First-principles data

HSE06 gives Al8Mn4ScHf (P4/mmm, No. 123) (remark: doubtful: it includes the strain energy of another functional's geometry) a ScMn2Al4–HfMn2Al4 mixing energy (I4/mmm endmembers as reference) of 7.424 meV per atom.